First-principles data

InBN2 (P-4m2)
functional: DFT-PBEsol
remark: doubtful
static ε_r: 18.4

K4BeSb2 (R-3m)
functional: DFT-PBEsol
remark: doubtful
static ε_r: 8.4

GaYN2 (P-4m2)
functional: DFT-PBEsol
static ε_r: 13.5

Li8Se3S (Pm-3m)
functional: DFT-PBEsol
static ε_r: 7.8

Rb2O6IBr (R3m)
functional: DFT-PBEsol
static ε_r: 7.4

zinc-blende cadmium telluride
functional: DFT-PBEsol
remark: doubtful
static ε_r: 12.6
measured: static permittivity 10.2 (zincblende, 300 K)

ScInAl2N4 (P4mm)
functional: DFT-PBEsol
remark: doubtful
static ε_r: 123.0

LiBeSb (P4/nmm)
functional: DFT-PBEsol
remark: doubtful
static ε_r: 17.4

YScInN3 (I4mm)
functional: DFT-PBEsol
remark: doubtful
static ε_r: 79.9

BaPbMo2O8 (I-4)
functional: DFT-PBEsol
static ε_r: 27.0

SnZrSe4 (I-4)
functional: DFT-PBEsol
remark: doubtful
static ε_r: 13.5

ScAl2N3 (I-4m2)
functional: DFT (LDA)
static ε_r: 10.1

MgHgS2 (P-4m2)
functional: DFT-PBEsol
remark: doubtful
static ε_r: 12.5

BPS4 (I-4)
functional: DFT-PBEsol
static ε_r: 8.4

antifluorite Rb2S (Fm-3m), at 8 GPa
functional: DFT (LDA)
static ε_r: 5.1

K8SeS3 (Pm-3m)
functional: DFT-PBEsol
static ε_r: 6.2

MgZnSe2 (P3m1)
functional: DFT-PBEsol
static ε_r: 8.8

rubidium antimonide (Rb3Sb) (Fm-3m), using the K3Sb cell parameters
functional: DFT-PBEsol
remark: doubtful
static ε_r: 13.7

Na4IBr3 (Pm-3m)
functional: DFT-PBEsol
static ε_r: 7.7

KCuTe (P4/nmm)
functional: DFT-PBEsol
remark: doubtful
static ε_r: 12.7

CdZn2SSe2 (I-4m2)
functional: DFT-PBEsol
remark: doubtful
static ε_r: 10.5

Na3Y2LuS6 (C2/m)
functional: DFT-PBEsol
static ε_r: 13.2

MgZn2Se3 (I-4m2)
functional: DFT-PBEsol
static ε_r: 9.2

CdInAlO4 (R3m)
functional: DFT-PBEsol
remark: doubtful
static ε_r: 10.5